[PBEsol] 5-atom Cu cluster on Si(100)-(2×1):Cl with one Cl on each dimer atom, lowest total energy among the structures sampled, no cluster-surface reaction (remark: the same calculation in r2SCAN+rVV10 missed its lab check; an atom lies within the surface; includes the cost of raising sunken adatoms to the surface; rests on an intact structure that is metastable against reacting with the surface): per-atom dissociation energy of the supported cluster into isolated adatoms = 0.37 eV, energy to remove one atom from the cluster as an isolated adatom = 0.48 eV
[r²SCAN+rVV10] 4-atom Mn nucleus on a Ta(110) substrate, lowest total energy among the structures sampled, no cluster-surface reaction (remark: this method missed its lab check): per-atom dissociation energy of the supported cluster into isolated adatoms = 0.08 eV, energy to remove one atom from the cluster as an isolated adatom = 0.13 eV, energy released per atom on forming the adsorbed cluster from free gas-phase atoms (positive if exothermic) = 3.53 eV, binding energy relative to separate adsorbed clusters of 2 and 2 atoms (positive if bound) = 0.25 eV
[HSE06+D3(BJ)//r²SCAN+rVV10] Nb_6 cluster supported on a MoSe₂ monolayer, lowest total energy among the structures sampled, no cluster-surface reaction (remark: the same calculation in r2SCAN+rVV10 missed its lab check): per-atom dissociation energy of the supported cluster into isolated adatoms = 2.05 eV, energy released per atom on forming the adsorbed cluster from free gas-phase atoms (positive if exothermic) = 4.49 eV
[rev-vdW-DF2] Mn_4 cluster supported on a MoS₂ monolayer, lowest total energy among the structures sampled, no cluster-surface reaction (remark: the same calculation in r2SCAN+rVV10 missed its lab check; rests on an intact structure that is metastable against reacting with the surface; its magnetic state differs between methods): per-atom dissociation energy of the supported cluster into isolated adatoms = 0.88 eV, energy to remove one atom from the cluster as an isolated adatom = 1.52 eV
[r²SCAN+rVV10] adsorbed manganese cluster of 2 atoms on clean TaC(100), lowest total energy among the structures sampled, no cluster-surface reaction (remark: this method missed its lab check): per-atom dissociation energy of the supported cluster into isolated adatoms = 0.44 eV, energy to remove one atom from the cluster as an isolated adatom = 0.89 eV, energy released per atom on forming the adsorbed cluster from free gas-phase atoms (positive if exothermic) = 2.63 eV
[r²SCAN+rVV10] adsorbed silver cluster of 5 atoms on clean RuAl(110), lowest total energy among the structures sampled, no cluster-surface reaction (remark: this method missed its lab check; the program warned about an electronic state; the slab's magnetism may be an artefact): per-atom dissociation energy of the supported cluster into isolated adatoms = 0.30 eV, energy to remove one atom from the cluster as an isolated adatom = 0.46 eV, E_f/atom, referenced to the bulk metal = 0.09 eV, energy released per atom on forming the adsorbed cluster from free gas-phase atoms (positive if exothermic) = 3.08 eV, binding energy relative to separate adsorbed clusters of 3 and 2 atoms (positive if bound) = 0.62 eV